Compound	Symmetry	System	Method	Remark	Result
Ag$_2$AlGaS$_4$	I-4	-	PBEsol+D3(BJ)	-	mean electronic relative permittivity 6.796; long-wavelength refractive index (mean over directions) 2.607; birefringence (extraordinary less ordinary index) -0.064
rubidium dibromoiodide	R-3m	-	r2SCAN+D3(BJ)-ATM	-	mean electronic relative permittivity 3.647; long-wavelength refractive index (mean over directions) 1.910; birefringence (extraordinary less ordinary index) 0.631
Ba$_2$Ca$_4$SeS$_5$	C2/m	-	r²SCAN	-	mean electronic relative permittivity 4.614; long-wavelength refractive index (mean over directions) 2.148
Ba3Br5Cl	Amm2	-	r²SCAN	-	mean electronic relative permittivity 3.380; long-wavelength refractive index (mean over directions) 1.839
NaCaAs	F-43m	-	HLE16	-	mean electronic relative permittivity 5.248; long-wavelength refractive index (mean over directions) 2.291; birefringence (extraordinary less ordinary index) 0.000
Rb2Na2TiSe4	C222	-	r²SCAN	-	mean electronic relative permittivity 3.444; long-wavelength refractive index (mean over directions) 1.856
CsMgH$_2$F	P4/mmm	-	LDA	-	mean electronic relative permittivity 3.586; long-wavelength refractive index (mean over directions) 1.894; birefringence (extraordinary less ordinary index) -0.099
Sc$_2$Se$_2$S	Immm	-	r²SCAN	-	mean electronic relative permittivity 8.364; long-wavelength refractive index (mean over directions) 2.892
BaCa$_8$As$_5$P	P1	-	GGA-PBEsol	-	mean electronic relative permittivity 7.796; long-wavelength refractive index (mean over directions) 2.792
Cs$_3$RbCu$_2$P$_2$	Pm	ε$_{biax}$ = -2.4% in the (100) plane	r2SCAN+D4	doubtful	mean electronic relative permittivity 6.150; long-wavelength refractive index (mean over directions) 2.480
orthorhombic CsSnBr3	Pnma	-	r2SCAN+D3(BJ)	-	mean electronic relative permittivity 3.809; long-wavelength refractive index (mean over directions) 1.952
Mg$_3$Nb$_2$O$_8$	R-3m	-	LDA	-	mean electronic relative permittivity 3.571; long-wavelength refractive index (mean over directions) 1.890; birefringence (extraordinary less ordinary index) 0.040